DFT results

NiNbSi (space group #129) | GGA-PBEsol (remark: without LO-TO splitting) | maximum zone-center phonon frequency (no LO-TO splitting) 410 cm^-1